First-principles data

CuNiF7 (space group P-1)
functional: PBE
E<sub>f</sub>: -1.28 eV per atom